compound; symmetry; system; functional; isomer shift against CaSnO3 or SnO2 (Sn) [mm/s]; quadrupole splitting (Sn) [mm/s]; field gradient Vzz (Sn) [×10²¹ V/m²]; field gradient's asymmetry (Sn)
La2Pt4SnGe3; No. 115; tin-119 Mössbauer spectra; r2SCAN; 1.67; 1.07; -12.9; 0.00
La3AlSn; C2/m; 119Sn Mössbauer spectrum; r2SCAN; 1.91; 0.27; -3.03; 0.63
Ti4CuSnN2; No. 187; tin-119 Mössbauer spectra; r2SCAN; 1.95; 2.26; -27.3; 0.00
Hf6NiSn2; No. 189; tin-119 Mössbauer spectra; r2SCAN; 1.65; -1.11; 13.4; 0.00
La12Co5Sn; No. 71; tin-119 Mössbauer spectra; r2SCAN; 1.86; -0.36; 4.16; 0.49
TlScSn2Cl8; No. 2; tin-119 Mössbauer spectra; r2SCAN+rVV10; 3.98; 1.21; -14.3; 0.41
CoSnS; No. 14; tin-119 Mössbauer spectra; r2SCAN; 2.23; -1.72; 19.5; 0.64
Au3Ga2Sn; No. 51; tin-119 Mössbauer spectra; r2SCAN; 2.69; -0.61; 7.28; 0.24
TlIn2SnBr5; No. 36; tin-119 Mössbauer spectra; r2SCAN+rVV10; 4.20; 0.11; -1.17; 0.77
ZnSnP14; No. 62; tin-119 Mössbauer spectra; r2SCAN; 3.30; 1.64; -19.7; 0.19
Y5Al2Sn; I4/mcm; 119Sn Mössbauer spectrum; r2SCAN; 1.70; -0.12; 1.39; 0.00
AgSnF5; No. 15; tin-119 Mössbauer spectra; r2SCAN; -0.18; -1.61; 19.4; 0.16